Within GGA-PBEsol, tetragonal ordered MgS0.5Te0.5 (No. 122) is found to have an effective mass of electrons of 0.20 m₀.
tetragonal ordered AlP0.5Sb0.5 (No. 122) (-2.4% uniaxial strain along [100], other dimensions held) was studied in HSE, where its effective mass of electrons equals 0.33 m₀.
tetragonal Na2LiSbS4 (No. 82) (on the lattice of Na2LiSbSe4) was studied in LDA (remark: doubtful), where its effective mass of electrons equals 0.39 m₀.
scheelite-type CaMoO4 was studied in GGA-PBEsol, where its effective mass of electrons equals 2.58 m₀.
Within HSE, orthorhombic Nb2SbO7F (No. 65) (-1.5% biaxial strain in the (001) plane) (remark: doubtful) is found to have an effective mass of electrons of 0.37 m₀.
Cs2PdO2 (Immm) was studied in HLE17, where its effective mass of electrons equals 1.72 m₀.
Within HSE, Be2C3 (Pnnm) is found to have an effective mass of electrons of 0.33 m₀.
Within LDA, rhombohedral AuAlS2 (No. 160) (remark: doubtful) is found to have an effective mass of electrons of 0.14 m₀.
Within GGA-PBEsol, HgF2 (Pnma) is found to have an effective mass of electrons of 0.21 m₀.
Within r²SCAN, monoclinic NaBiTi2O6 (No. 12) is found to have an effective mass of electrons of 1.61 m₀.
C5FeS5 (C2/c) was studied in HSE, where its effective mass of electrons equals 2.84 m₀.
Within mBJ, Pb3ZrTiSnO9 (Cm) (-1% biaxial strain in the (010) plane) (remark: doubtful) is found to have an effective mass of electrons of 2.24 m₀.
Zn4HgSeTe4 (P1) (+0.8% biaxial strain in the (001) plane) was studied in vdW-DF-cx, where its effective mass of electrons equals 0.06 m₀.
trigonal YGeTaO6 (No. 163) was studied in GGA-PBEsol, where its effective mass of electrons equals 0.99 m₀.
monoclinic C2H3N (No. 14) (at 1.5 GPa) was studied in rVV10, where its effective mass of electrons equals 1.76 m₀.
Within r²SCAN, monoclinic CsSbF4 (No. 5) is found to have an effective mass of electrons of 1.30 m₀.
Within GGA-PBEsol, orthorhombic CdHgZn2Te4 (No. 38) (Cm order with 46% unlike pairs) is found to have an effective mass of electrons of 0.04 m₀.
Within GLLB-SC, monoclinic InGaAl8As4P6 (No. 6) (-1.5% biaxial strain in the (001) plane) (remark: doubtful) is found to have an effective mass of electrons of 0.34 m₀.
Within r2SCAN+SOC, La3NbO7 (Pnma) (+1.2% biaxial strain in the (100) plane) (remark: doubtful) is found to have an effective mass of electrons of 1.56 m₀.
monoclinic AgAlSeSO8 (No. 12) (C2/m order with 100% unlike pairs) was studied in GGA-PBEsol, where its effective mass of electrons equals 0.60 m₀.
Within GGA-PBEsol, wurtz-stannite MgCu2SiSe4 is found to have an effective mass of electrons of 0.12 m₀.
CaIn2O4 (I4/mmm) was studied in LDA, where its effective mass of electrons equals 0.20 m₀.
scotlandite (PbSO3) was studied in GGA-PBEsol, where its effective mass of electrons equals 0.69 m₀.
Within r²SCAN, tetragonal K2SnBr6 (No. 87) (on the lattice of K2GeBr6) is found to have an effective mass of electrons of 0.46 m₀.